Pt replacing Co (site 1 of 2) in Ca3Co2O6 (R-3c, rhombohedral) (substitution level 1/8) was studied in DFT-r2SCAN, where its energy of substitution equals 2.1 eV.
Within DFT-PBEsol, Cd replacing Sn in Ca2SnO4 (Pbam, orthorhombic) (substitution level 1/4) (remark: doubtful) is found to have an energy of substitution of 5.1 eV.
Within DFT-HSE06, B replacing N (next to 4 Ti and 2 Zr) in HfZr2Ti3N6 (P2/m, monoclinic) (substitution level 1/12) is found to have an energy of substitution of 1.8 eV.
Within vdW-DF3-opt1, Zr replacing Y (3-fold site) in Y2PTe (R3m, rhombohedral) (substitution level 1/14) (remark: doubtful: it includes the strain energy of another functional's geometry) is found to have an energy of substitution of 0.9 eV.
I replacing S (site 1 of 2) in Y4CS3 (I4/mmm, tetragonal) (substitution level 1/12) was studied in WC (remark: doubtful: it includes the strain energy of another functional's geometry), where its energy of substitution equals 3.3 eV.
Within DFT-HSE06, N replacing Se in ordered Ga1.5Al0.5Se0.5Te2.5 (Cm, monoclinic) (substitution level 1/5) (remark: doubtful: it includes the strain energy of another functional's geometry) is found to have an energy of substitution of 3.2 eV.
Within rVV10, I replacing Te (site 2 of 3) in 1T'-TaTe2 (substitution level 1/18) (remark: doubtful: the cells may differ in a second way, such as a distortion that only some of them made, so their differences needn't come from the stated change) is found to have an energy of substitution of -0.6 eV.
Within DFT-r2SCAN, Zr replacing Cu (site 1 of 2) in kesterite-type Cu2ZnSnS4 (substitution level 1/8) is found to have an energy of substitution of 0.0 eV.